Compound	Case	Theory	Remark	Shortest bond from adsorbate Cl to surface Zr [Å]	Shortest bond from adsorbate H to surface Zr [Å]	Shortest bond from adsorbate Si to surface O [Å]	Largest change in Si-Cl bond length on adsorption [Å]	Largest change in Si-H bond length on adsorption [Å]
SiH3Cl adsorbed on bare monoclinic ZrO2(-111)	coverage 0.75 per nm², intact	r2SCAN+rVV10	at best metastable, as a reacted form is lower in r2SCAN+rVV10	2.73	2.27	1.68	0.218	0.170